Computed values

compound; case; functional; remark; result
hydroxylated α-Al2O3(1-102), with 4.1 terminal OH and 4.1 bridging OH per nm², after replacing 8.2 OH per nm² by Cl; reaction OH(surface) + HCl(g) → Cl(surface) + H2O(g), 1.22 nm² supercell; rev-vdW-DF2//r2SCAN+rVV10; "not checked against measurements; a rebuilt layer, which a real surface needn't reach; the starting surface has a lower form"; "mean reaction energy (from zero up to this coverage) 0.27 eV; mean reaction energy (from 5.8 per nm² up to this coverage) 0.76 eV"
Cl-terminated Ge(100)-(2×1) (one Cl on each dimer atom) after adsorption of 18.8 O per nm²; reaction O(g) → O(surface), 1.28 nm² supercell; r2SCAN+rVV10; "this method missed its lab check on metals; a rebuilt layer, which a real surface needn't reach"; mean reaction energy (from zero up to this coverage) -5.39 eV
bare Ir(100) following oxygen adsorption, 27.2 × 10¹⁴ cm⁻² O added; reaction H2O(g) → O(surface) + H2(g), 1.18 nm² supercell; rev-vdW-DF2//r2SCAN+rVV10; "r2SCAN+rVV10 missed its lab check; a rebuilt layer, which a real surface needn't reach"; mean reaction energy (from zero up to this coverage) 1.09 eV
initially bare Si(111), with adatoms and rest atoms (2×2), after adsorbing 7.8 Cl per nm²; reaction 1/2 Cl2(g) → Cl(surface), 1.53 nm² cell; RPBE//r2SCAN+rVV10; "r2SCAN+rVV10 missed its lab check on metals; a rebuilt layer, which a real surface needn't reach"; "mean reaction energy (from zero up to this coverage) -2.20 eV; mean reaction energy (from 5.2 per nm² up to this coverage) -2.10 eV"
GaN(0001) surface with 3/4 ML NH₂ and 1/4 ML NH₃ atop Ga, after substitution of Br for 8.6 NH₂ per nm²; reaction NH2(surface) + 1/2 Br2(g) → Br(surface) + 1/2 N2(g) + H2(g), 1.05 nm² supercell; RPBE//r2SCAN+rVV10; "not checked against measurements; a rebuilt layer, which a real surface needn't reach; the polar slab has an unscreened field"; mean reaction energy (from zero up to this coverage) -0.30 eV
initially bare MgO(100) surface at HBr coverage of 5.7 nm⁻²; reaction HBr(g) → HBr(surface, split or whole), 1.41 nm² supercell; RPBE//r2SCAN+rVV10; "not checked against measurements; a rebuilt layer, which a real surface needn't reach"; mean reaction energy (from 2.8 per nm² up to this coverage) -0.56 eV
initially bare GaAs(110), after adsorbing 3.0 Cl per nm²; reaction Cl(g) → Cl(surface), 1.35 nm² cell; HSE06//r2SCAN+rVV10; "r2SCAN+rVV10 missed its lab check on metals; a rebuilt layer, which a real surface needn't reach"; mean reaction energy (from zero up to this coverage) -3.10 eV
HF/hexagonal La₂O₃(0001) at 1.7 HF nm⁻², from the clean surface; reaction HF(g) → HF(surface, split or whole), 1.20 nm² supercell; RPBE//r2SCAN+rVV10; "not checked against measurements; a rebuilt layer, which a real surface needn't reach"; "mean reaction energy (from zero up to this coverage) -1.32 eV; mean reaction energy (from 0.8 per nm² up to this coverage) -1.42 eV"
initially bare ZrN(100), after replacing 9.5 N per nm² by 3 F each; reaction N(surface) + 3 HF(g) → 3 F(surface) + NH3(g), 0.84 nm² cell; RPBE//r2SCAN+rVV10; "not checked against measurements; a rebuilt layer, which a real surface needn't reach; its electronic state is in doubt"; "mean reaction energy (from zero up to this coverage) -3.13 eV; mean reaction energy (from 7.2 per nm² up to this coverage) -3.36 eV"
initially bare InP(110), after adsorbing 2.0 O per nm²; reaction H2O(g) → O(surface) + H2(g), 1.47 nm² cell; RPBE//r2SCAN+rVV10; "r2SCAN+rVV10 missed its lab check on metals; a rebuilt layer, which a real surface needn't reach"; mean reaction energy (from zero up to this coverage) -0.11 eV
rearranged form of fluorinated wurtzite ZnO(10-10), with F, after replacing 4.5 O per nm² by 2 F each; reaction O(surface) + F2(g) → 2 F(surface) + 1/2 O2(g), 1.34 nm² cell; HSE06//r2SCAN+rVV10; "not checked against measurements; a rebuilt layer, which a real surface needn't reach"; mean reaction energy (from zero up to this coverage) -3.95 eV
initially bare Nb(110), after adsorbing 13.0 N per nm²; reaction 1/2 N2(g) → N(surface), 0.92 nm² cell; rev-vdW-DF2//r2SCAN+rVV10; "r2SCAN+rVV10 missed its lab check; a rebuilt layer, which a real surface needn't reach"; "mean reaction energy (from zero up to this coverage) -2.62 eV; mean reaction energy (from 9.8 per nm² up to this coverage) -2.54 eV"
initially bare Mo(211), after adsorbing 2.1 Br per nm²; reaction 1/2 Br2(g) → Br(surface), 0.97 nm² cell; RPBE//r2SCAN+rVV10; "r2SCAN+rVV10 missed its lab check; its electronic state is in doubt; r2SCAN+rVV10's magnetism here may be an artefact"; "mean reaction energy (from zero up to this coverage) -2.70 eV; mean reaction energy (from 1.0 per nm² up to this coverage) -2.75 eV"
Cl-adsorbed β-Si₃N₄(0001) (rearranged, initially bare, 9.3 atoms/nm²); reaction Cl(g) → Cl(surface), 1.50 nm² supercell; r2SCAN+rVV10; "not checked against measurements; a rebuilt layer, which a real surface needn't reach; its edge-sharing tetrahedra may be unusually reactive"; mean reaction energy (from zero up to this coverage) -3.08 eV
initially bare anatase TiO2(001), after replacing 7.0 O per nm² by 2 Br each; reaction O(surface) + 2 HBr(g) → 2 Br(surface) + H2O(g), 1.28 nm² cell; HSE06//r2SCAN+rVV10; "not checked against measurements; a rebuilt layer, which a real surface needn't reach; the starting surface has a lower form"; "mean reaction energy (from zero up to this coverage) -0.71 eV; mean reaction energy (from 5.5 per nm² up to this coverage) 0.52 eV"
bare Rh(111) following oxygen adsorption, 1.3 × 10¹⁴ cm⁻² O added; reaction O(g) → O(surface), 0.75 nm² supercell; RPBE//r2SCAN+rVV10; "r2SCAN+rVV10 missed its lab check; its electronic state is in doubt; r2SCAN+rVV10's magnetism here may be an artefact"; mean reaction energy (from zero up to this coverage) -4.63 eV
initially bare 4H-SiC(11-20), after adsorbing 11.2 Cl per nm²; reaction Cl(g) → Cl(surface), 1.07 nm² cell; r2SCAN+rVV10; "this method missed its lab check on metals; a rebuilt layer, which a real surface needn't reach"; mean reaction energy (from zero up to this coverage) -3.34 eV
bare Ag(100) following oxygen adsorption, 9.0 × 10¹⁴ cm⁻² O added; reaction H2O(g) → O(surface) + H2(g), 1.33 nm² supercell; RPBE//r2SCAN+rVV10; "r2SCAN+rVV10 missed its lab check; a rebuilt layer, which a real surface needn't reach"; mean reaction energy (from zero up to this coverage) 2.18 eV
initially bare Ru(10-10), after adsorbing 4.4 H per nm²; reaction H(g) → H(surface), 0.92 nm² cell; RPBE//r2SCAN+rVV10; "r2SCAN+rVV10 missed its lab check; its electronic state is in doubt; r2SCAN+rVV10's magnetism here may be an artefact"; mean reaction energy (from zero up to this coverage) -2.72 eV
initially clean m-ZrO₂(001) after O → 2 F exchange at 0.9 O/nm² (rearranged structure); reaction O(surface) + 2 HF(g) → 2 F(surface) + H2O(g), 1.07 nm² supercell; r2SCAN+rVV10; "not checked against measurements; a rebuilt layer, which a real surface needn't reach"; mean reaction energy (from zero up to this coverage) -3.08 eV
α-quartz SiO₂(0001) carrying 9.7 F/nm², where 1.4 O/nm² were each replaced by 2 F; reaction O(surface) + 2 HF(g) → 2 F(surface) + H2O(g), 1.44 nm² supercell; r2SCAN+rVV10; not checked against measurements; "mean reaction energy (from zero up to this coverage) -0.81 eV; mean reaction energy (from 0.7 per nm² up to this coverage) -0.84 eV"
W(110)-(2×1)-O (0.5 ML, threefold hollow sites) after adsorption of 21.2 F atoms/nm²; reaction F(g) → F(surface), 1.13 nm² supercell; r2SCAN+rVV10; "this method missed its lab check; a rebuilt layer, which a real surface needn't reach"; mean reaction energy (from zero up to this coverage) -4.33 eV
hydroxylated rutile SnO2(110), with 4.7 terminal OH and 4.7 bridging OH per nm², after replacing 9.3 OH per nm² by Br; reaction OH(surface) + HBr(g) → Br(surface) + H2O(g), 1.29 nm² cell; rev-vdW-DF2//r2SCAN+rVV10; "not checked against measurements; sensitive to the slab's thickness"; "mean reaction energy (from zero up to this coverage) 0.10 eV; mean reaction energy (from 7.0 per nm² up to this coverage) 0.82 eV"